crystal; symmetry; theory; result
Ca4PBiBrCl; P2/m, no. 10; WC; hole mass (harmonic mean over directions) 0.389 m_e
AgC2Se2O6F6; P-1; r2SCAN+D3(BJ); calculated band gap 0.00 eV